First-principles data

ZrTa$_6$B$_4$C$_5$ in R$\bar{3}$m by r2SCAN meta-GGA -> formation energy per atom -0.76 eV/atom
SrCuTeF in P4/nmm by r2SCAN meta-GGA -> formation energy per atom -2.12 eV/atom